Computed values

the transition state in the aqueous cleavage of the Hf-N bond of Hf(NH2)3-NHHf(NH2)3 (a cluster model of a nitrogen-rich nitride of Hf) by OH⁻, 3 further explicit waters, etchant at 1 mol/L, hydrolysis; at this point: Hf-N breaks by ωB97M-V/SMD//B3LYP-D4 -> Wiberg index of the scissile Hf–N bond to the leaving group 0.06